Q: What does r2SCAN+rVV10 give for ScNbF7 (P21)?
A: The highest magnetic moment on any atom is 0.50 Bohr magnetons, the μ_0M_s is 0.00 T and the energy of the lowest non-ferromagnetic order relative to the ferromagnetic state is -7 meV per magnetic atom.